First-principles data

* orthorhombic LiSrAs [Pnma]: WC formation energy -1.05 eV/atom
* tetragonal Sc5ZrIn4 [P4/mmm]: r²SCAN formation energy -0.45 eV/atom
* orthorhombic YBi3O4Se2 [Amm2]: GGA-PBEsol formation energy -1.55 eV/atom
* monoclinic Pd5PtB4 [C2]: GGA-PBEsol formation energy -0.20 eV/atom
* hexagonal HfNb4C3 [P6_3/mmc]: HSE formation energy -0.60 eV/atom
* Ti2TaAlC2 [P-3m1]: BEEF-vdW (remark: doubtful: it includes the strain energy of another functional's geometry) formation energy -0.75 eV/atom
* trigonal In4P2AsSb [P3m1]: HSE (remark: doubtful: it includes the strain energy of another functional's geometry) formation energy -0.26 eV/atom
* tetragonal Hf5Rh4Cu [P4/mmm]: PET-MAD-S 1.6 (machine-learned potential) formation energy -0.72 eV/atom
* monoclinic In3Al3SeSTe4 [Cm]: DFT-LDA (remark: doubtful: it includes the strain energy of another functional's geometry) formation energy -0.38 eV/atom
* MgYPd4Sn2 [R-3m]: GGA-PBEsol formation energy -0.78 eV/atom
* tetragonal Sc5CN4 [I4/m]: TM (remark: doubtful: it includes the strain energy of another functional's geometry) formation energy -1.64 eV/atom
* monoclinic TaS5 [P2_1/m]: mBEEF (remark: doubtful: it includes the strain energy of another functional's geometry) formation energy -0.39 eV/atom
* In6Al2N4As3P [Cm]: r²SCAN formation energy -0.21 eV/atom
* orthorhombic RbK2I3 [Immm]: r²SCAN formation energy -1.83 eV/atom
* orthorhombic WMoGe4 [Cmmm]: GGA-PBEsol formation energy -0.14 eV/atom
* half-Heusler NbCoGe: SevenNet-0 (machine-learned potential) formation energy -0.38 eV/atom
* In2Al2PAs3 [Cmm2]: r²SCAN formation energy -0.51 eV/atom
* rhombohedral InGa3N2As2 [R3m]: PET-MAD-S 1.6 (machine-learned potential) formation energy -0.05 eV/atom
* rhombohedral Sn5STe4 [R-3m]: GGA-PBEsol formation energy -0.32 eV/atom
* orthorhombic TaMoS4 [Pmma]: r2SCAN+D3(BJ) formation energy -1.16 eV/atom
* orthorhombic WRhPt [Imm2]: GGA-PBEsol formation energy -0.33 eV/atom
* trigonal Zn3SiGe2C3S3 [P31m]: r²SCAN formation energy -0.14 eV/atom
* triclinic Pd2CoNiSb8 [P-1]: DFT-LDA (remark: doubtful: it includes the strain energy of another functional's geometry) formation energy -0.19 eV/atom
* tetragonal Pt3AuZn2 [P4/mmm]: GGA-PBEsol formation energy -0.37 eV/atom
* Sc3Zn2In [P4/mmm]: PET-OMat-S (machine-learned potential) formation energy -0.41 eV/atom
* monoclinic FePd3Ag [C2/m]: PET-OMat-S (machine-learned potential) (remark: doubtful: the cells may differ in a second way, such as a distortion that only some of them made, so their differences needn't come from the stated change) formation energy -0.06 eV/atom
* cubic Au12Zn3Cu [Im-3m]: GGA-PBEsol formation energy -0.11 eV/atom
* trigonal HfNbInC [P-3m1]: HSE (remark: doubtful: it includes the strain energy of another functional's geometry) formation energy -0.70 eV/atom
* monoclinic CsK5H4F2 [C2/m]: GGA-PBEsol formation energy -1.03 eV/atom
* antiperovskite Ba3SnO [Pm-3m]: r²SCAN formation energy -1.62 eV/atom
* orthorhombic CrIr3 [Pmmn]: r²SCAN formation energy -0.13 eV/atom
* monoclinic Ca3Co4Ga2 [C2/m]: GGA-PBEsol formation energy -0.15 eV/atom